| formula | symmetry | system | functional | result |
|---|---|---|---|---|
| NiPtO4 | P-3m1, trigonal | 1 + 1 superlattice | rVV10 | direction-averaged hole mass mh (harmonic mean) 2.243 m₀; isotropic shear modulus μ (Hill approximation) 44.52 GPa; isotropic Young's modulus in the Voigt–Reuss–Hill (VRH) scheme 112.3 GPa; C11 296.5 GPa; C12 88.98 GPa; C13 31.52 GPa |
| Sc4Cu2ZnAl | R-3m, rhombohedral | - | r²SCAN | theoretical bandgap 0.0 eV |